GGA-PBEsol predicts that the (11-20) ordered In<sub>0.25</sub>Ga<sub>0.5</sub>Al<sub>0.25</sub>P surface (P3m1) (t<sub>film</sub> = 3.9 Å) has an E<sub>vac</sub> − E<sub>CBM</sub> of 3.85 eV.

HSE predicts that the (100) surface of CsAc2F7 (Cmmm) (11.6 Å film) has a calculated direct band gap of 7.448 eV.

r²SCAN gives Ge at the P position (GeP) (site 3 of 10) in BaSi<sub>7</sub>P<sub>10</sub> (P1) (1 of 20 replaced) a substitutional energy of 1.51 eV.

r²SCAN gives the (11-20) Rb<sub>3</sub>OI surface (P6<sub>3</sub>/mmc) (t<sub>film</sub> = 7.7 Å) an E<sub>vac</sub> − E<sub>CBM</sub> of 0.82 eV.